With GGA-PBE, we obtain for the (001) surface of pyrite-type PtP2 (space group Pa-3) (5.7 Å film) (remark: doubtful: it includes the strain energy of another functional's geometry) a surface energy of 1.17 J/m2.

Calculations on the (11-20) Bi3Pd2Pt surface (space group R-3c, #167) (11.2 Å thin film) with GGA-PBE (remark: doubtful: it includes the strain energy of another functional's geometry) yield a surface energy of 0.69 J/m2.

Calculations on the (110) zirconium silicate surface (space group I41/amd, #141) (9.4 Å thin film) with GGA-PBE (remark: doubtful: it includes the strain energy of another functional's geometry) yield a surface energy of 1.09 J/m2.

With GGA-PBEsol, we obtain for the (100) Ti4ZrN5 surface (space group C2/m, #12) (8.8 Å thin film) a surface energy of 2.87 J/m2.

With optB86b-vdW, we obtain for the (11-20) surface of hexagonal La2O2S (space group P-3m1) (4.1 Å film) (remark: doubtful: it includes the strain energy of another functional's geometry) a surface energy of 1.02 J/m2.

With optB88-vdW, we obtain for the (010) Si2GeC surface (space group Cm, #8) (3.4 Å thin film) (remark: doubtful: it includes the strain energy of another functional's geometry) a surface energy of 0.61 J/m2.

Calculations on the (100) potassium trisulfide surface (space group Cmc21, #36) (7.1 Å thin film) with GGA-PBEsol yield a surface energy of 0.26 J/m2.

With PW91, we obtain for the (10-10) SbTe surface (space group P-3m1, #164) (12.4 Å thin film) (remark: doubtful: it includes the strain energy of another functional's geometry) a surface energy of 0.45 J/m2.

With GGA-PBEsol, we obtain for the (010) Ga2InAs3 surface (space group Cmc21, #36) (7.1 Å thin film) a surface energy of 0.53 J/m2.

Calculations on the (11-20) surface of Pb5S4Se (space group R-3m) (8.4 Å film) with GGA-PBE (remark: doubtful: it includes the strain energy of another functional's geometry) yield a surface energy of 0.26 J/m2.

With rev-vdW-DF2, we obtain for the (110) chalcopyrite-type zinc tin phosphide surface (4.0 Å thin film) (remark: doubtful: it includes the strain energy of another functional's geometry) a surface energy of 0.73 J/m2.

With GGA-PBEsol, we obtain for the (110) surface of chalcopyrite CdGeAs2 (space group I-42d) (4.2 Å film) a surface energy of 0.49 J/m2.

Calculations on the (010) Sc2YN3 surface (space group C2/m, #12) (14.8 Å thin film) with r²SCAN yield a surface energy of 2.42 J/m2.

Calculations on the (110) zinc-blende iron mononitride surface (space group F-43m, #216) (16.2 Å thin film) with RPBE (remark: doubtful: it includes the strain energy of another functional's geometry) yield a surface energy of 1.64 J/m2.

With GGA-PBEsol, we obtain for the (100) GaInN2 surface (space group Pmn21, #31) (5.1 Å thin film) (remark: doubtful: it includes the strain energy of another functional's geometry) a surface energy of 1.61 J/m2.

With BLYP, we obtain for the (010) TaTiSi4 surface (space group Amm2, #38) (7.1 Å thin film) (remark: doubtful: it includes the strain energy of another functional's geometry) a surface energy of 1.12 J/m2.

Calculations on the (11-20) surface of Ru2N (space group R-3m) (6.9 Å film) with r²SCAN (remark: doubtful: it includes the strain energy of another functional's geometry) yield a surface energy of 1.46 J/m2.

With EAM (force field), we obtain for the (001) Cu2NiCo2 surface (space group Immm, #71) (18.6 Å thin film) a surface energy of 2.28 J/m2.

With r²SCAN+rVV10, we obtain for the (100) SnPb2Se3 surface (space group Immm, #71) (6.4 Å thin film) (remark: doubtful: it includes the strain energy of another functional's geometry) a surface energy of 0.67 J/m2.

With GGA-PBE, we obtain for the (100) surface of WMoN2 (space group Imm2) (5.7 Å film) a surface energy of 1.76 J/m2.

Calculations on the (11-20) HgSiN2 surface (space group P3m1, #156) (9.4 Å thin film) with PET-OMat-S (machine-learned potential) (remark: doubtful: the cells may differ in a second way, such as a distortion that only some of them made, so their differences needn't come from the stated change) yield a surface energy of -1.01 J/m2.

With PET-OMat-S (machine-learned potential), we obtain for the (11-20) surface of InAlSb2 (space group P3m1) (8.9 Å film) a surface energy of 0.37 J/m2.

With WC, we obtain for the (010) surface of Nb2AsP (space group Imm2) (3.4 Å film) (remark: doubtful: it includes the strain energy of another functional's geometry) a surface energy of 2.07 J/m2.

With LDA, we obtain for the (010) Cd4S3Se surface (space group Cm, #8) (8.5 Å thin film) (remark: doubtful: it includes the strain energy of another functional's geometry) a surface energy of 0.43 J/m2.